First-principles data

With PBE, we obtain for TiTaAl2 [I4/mmm, no. 139] a formation energy of -0.33 eV per atom. In experiments on NiSi (Pnma), the formation enthalpy is -20.5 kcal/mol, or -0.444 eV/atom (298 K). With optB86b-vdW, we obtain for B2 NiSi [Pm-3m] a formation energy of -0.27 eV per atom. With PET-MAD-S 1.6 (machine-learned potential), we obtain for Ca2Pb3Si3 [P-4m2, no. 115] a formation energy of 0.01 eV per atom. With MACE-MPA-0 (machine-learned potential), we obtain for ScPb2SbO6 [P4/mmm, no. 123] a formation energy of -1.96 eV per atom.